Simulation summary

crystal; space group; functional; result
LiH3O2; C2/m; HSE06+D3; average nearest-neighbor distance for oxygen atoms 0.985 Å
Al2Si2S5O; Cm, No. 8; HSE06 hybrid DFT; "average nearest-neighbor distance for oxygen atoms 1.680 Å; average nearest-neighbor distance for sulfur atoms 2.150 Å"